Simulation summary

compound & space group & system & method & result & measured \\
\hline
MnFeNi$_{6}$ & P4/mmm, tetragonal & - & DFT-LDA & net spin moment 1.12 μB/atom & - \\
Y$_{2}$Bi$_{2}$Se$_{3}$Te$_{3}$ & Cm, monoclinic & (100) biaxial strain, ε$_{∥}$ = -4.5%, ε$_{⊥}$ = 0 & MS2 & calculated bandgap 0.83 eV & - \\
hcp Ni & - & under uniaxial strain of -0.8% in the [1$\bar{1}$00] direction & DFT (PBEsol) & net spin moment 0.64 μB/atom & unstrained Ni (Fm-3m): saturation moment per atom = 0.606 μB (extrapolated to 0 K) \\
Fe$_{3}$Pb$_{2}$ & R$\bar{3}$m, rhombohedral & - & EAM (force field) & elastic stiffness coefficient c$_{44}$ 23.73 GPa; VRH Poisson's ratio 0.353; longitudinal wave velocity of the polycrystalline aggregate 3.379 km s⁻¹; polycrystalline shear wave velocity 1.609 km s⁻¹; elastic Debye temperature θ$_{D}$ 203.5 K & - \\